DFT results

Task: estimate the hybrid DFT (HSE06) result for Al on Si's site next to Mg on Si's site in 4H-SiC (space group P63mc) (4H polytype, charge 0, spin 3/2, on the hexagonal site of Si and the quasi-cubic site of Si, about Cs symmetry) (remark: such values missed their lab check; not corrected for spin contamination; values under 150 MHz may be the supercell's).
Answer: spin-spin dipolar zero-field splitting parameter D 160 MHz and magnitude of the transverse zero-field splitting from dipolar spin-spin coupling alone 2 MHz